Q: What does r²SCAN+rVV10 give for H2 adsorbed on TiN(111), with a full layer of O in the places of the next N, and H on one O in three, carrying the product of O-H* + Ru(acac)2(CO)2 → O-Ru(acac)(CO)2* + Hacac (1.62 nm² cell) (remark: not checked against measurements; the precursor's own reaction is doubtful)?
A: The non-dissociative adsorption energy (negative if bound) is -0.06 eV.